Calculated properties

| Formula | System | Method | Remark | E_b(Br) at constant q = 0 (vs. free Br atom, E_b > 0 means bound) [eV] | Energy required to remove the bound Br as a free atom when the Fermi level lies at the 4H-SiC valence band maximum (VBM) [eV] | Br binding energy E_b (free-atom reference, positive if bound, E_F at 4H-SiC midgap) [eV] | Br binding energy relative to the gas-phase atom (positive when bound, electron chemical potential at the 4H-SiC CBM) [eV] |
|---|---|---|---|---|---|---|---|
| Br added to a threefold-coordinated C atom (bonded to three Si) near the interface of SiO2 with the polar surfaces of 4H-SiC | distance from interface 2 1.0 Å, within 4H-SiC, (000-1) C-face in contact with SiO2 | HSE06 | one site in one model; the site was built around H, so may be tight; a lower structure may be missing; not checked against measurements | 0.56 | 0.56 | 0.56 | -0.81 |